formula  space group  functional  result
SrCaLaSbO6  P-1  hybrid DFT (HSE06)  calculated band gap 5.3 eV
Ba2Pd4Zn3Sn  P-4m2  DFT (r2SCAN)  mean Bader basin volume (Ba) 25.4 Å³; mean Bader basin volume (Pd) 23.6 Å³; mean Bader basin volume (Zn) 16.6 Å³; mean Bader basin volume (Sn) 23.1 Å³